First-principles data

When the (N_O + N_O) complex in monoclinic ZrO2 [P21/c, No. 14] (charge +2, spin 1, on the O site with 3 Zr at a mean 2.09 Å and the O site with 3 Zr at a mean 2.09 Å, about C1 symmetry, nucleus: Zr with 5 O at 2.03 to 2.17 Å and 2 N at 2.23 to 2.38 Å, 2.23 Å from the atom with the most spin) is calculated with PBEsol on HSE06 geometries (remark: the ground state is unsure; the isotropic part is numerically unsure by about 3 MHz; the isotropic part lacks core polarization), the a_iso(⁹¹Zr) is 11.6 MHz.